When Hg2MnF4 (space group Pbam) is calculated with r2SCAN, the maximum atom-resolved spin moment is 4.590 μ_B.
When Cd3ZnTe4 (space group Cm, #8) (+3% biaxial strain in the (001) plane, other dimensions held) is calculated with GLLB-SC, the hole effective mass mh* harmonically averaged over directions is 0.236 m₀.
When a sheet of BiSb3Te6 (+1% biaxial strain in its plane) is calculated with HSE06, the ionization potential is 5.4 eV.
We ran PBE+U on Ca4NiFe8O17 (space group P1) and found that its theoretical Eg sampled on the k-grid (possibly larger than the full-zone gap, set to 0 when less than 0.1 eV) is 1.24 eV.
We ran HSE03 on NbSSe (space group P3m1) (on the lattice of MoSSe) and found that its theoretical electronic band gap is 0.0 eV.
We ran PBE on Ta2NbVO10 (space group Pm, #6) (+1.5% uniaxial strain along [001]) and found that its a is 3.943 Å, its lattice constant b is 3.777 Å, its lattice parameter c is 12.98 Å, its calculated density is 5.717 g/cm3, its avg. NN distance rNN is 1.848 Å and its smallest first-neighbour distance of tantalum is 1.868 Å.
We ran PBE on Ga3AlAsSb3 (space group P3m1, #156) (-1% biaxial strain in the (10-10) plane) and found that its volume per atom is 28 A^3/atom.
We ran PBEsol+U on Ba2ZrTiO6 (space group P4/mmm, #123) (started as Pmm2) (remark: doubtful: it includes the strain energy of another functional's geometry) and found that its total energy with respect to the P4/mmm structure is -0.02 meV atom⁻¹.
We ran AM05 on antimony trioxide (Sb2O3) (space group P-3m1, #164) and found that its theoretical electronic band gap is 0.3 eV. Experimentally, Sb2O3 (phase not stated) has a band gap of 4.2 eV.
We ran PBEsol on WAs (space group I4_1md, #109) and found that its heat of formation is 0.1 eV per atom.
When In6As (space group R-3m, #166) is calculated with PW91, the density of states N(E) averaged over approximately EF ± 0.4 eV is 0.452 states/eV per atom.
When Cd2HfTiO6 (space group I4/m, #87) is calculated with PBE, the calculated density is 7.431 g/cm3, the avg. NN distance rNN is 2.063 Å, the a is 5.566 Å, the lattice parameter c is 7.894 Å and the mean bond length between the Ti site and its 6 nearest neighbours is 1.976 Å.
We ran rev-vdW-DF2 on GeSi5C5Sn (space group P3m1, #156) (+2.4% biaxial strain in the (0001) plane) and found that its out-of-plane strain normal to (0001) is -0.316 %.
We ran PBE on YLuIn2O6 (space group I-42m, #121) and found that its electron band mass is 0.30 m₀.
We ran vdW-DF on W2CoPtP2 (space group Pmn2_1, #31) and found that its density of states N(E) averaged over approximately EF ± 0.4 eV is 0.609 states/eV per atom.
We ran PET-OMAD-S (machine-learned potential) on SnGeSi4N8 (space group Pm, #6) (remark: without LO-TO splitting) and found that its maximum zone-center phonon frequency (no LO-TO splitting) is 1039 cm⁻¹.